Simulation summary

NaIrSe2 (space group R-3m) was studied in HSE06, where its atomic volume equals 20.5 Å3/atom.

Within GW (G₀W₀@r²SCAN), monoclinic ZrSe2I2 (space group C2/m, No. 12) (+2% isotropic strain within the (001) plane) is found to have a computed electronic band gap of 2.33 eV.

α-AuO2F6 (under 1 GPa) was studied in HSE12s, where its largest local magnetic moment (spin contribution) equals 0.329 Bohr magnetons.

rhombohedral Pb2TeI2 (space group R-3m, No. 166) was studied in r²SCAN+rVV10+SOC, where its atomic volume equals 38.9 Å3/atom.